When thermal ALD of tungsten on W(110) with W(CO)₆ as the precursor, followed by O₃ and then H₂ (doses: 10 Pa for 2 s then 100 Pa for 10 s then 100 Pa for 10 s, with 5 s purges) is calculated with a mean-field microkinetic model on optB88-vdW//rev-vdW-DF2 (worse than guessing on published processes) (remark: this model missed its lab check; the model has no sink for the precursor's carbon, so any that stays limits growth; saturation is unsure, as dense layers rebuild the surface; self-limited growth), the net W growth per cycle (300 °C) is 2.7 atoms/nm².